ordered Hf<sub>0.5</sub>Zr<sub>0.5</sub>O<sub>2</sub> [Pc], (010) surface plane, 10.6 Å thick film | MACE-MPA-0 (machine-learned potential) | surface energy per unit area: 1.0 J m-2